Calculated properties

With r²SCAN with HSE06's opening, we obtain for a-SiO₂/largely crystalline HfO₂ with a mixed BO_x–BaO_x layer (75% B, 25% Ba) (remark: a learned potential made the glass) a computed electronic band gap of the slab model of 4.933 eV.
With r²SCAN+rVV10, we obtain for δ-NbN (100) grown on NaF (100) a shortest distance across the interface of 2.31 Å and a dipole-induced potential shift at the interface of 2.60 eV.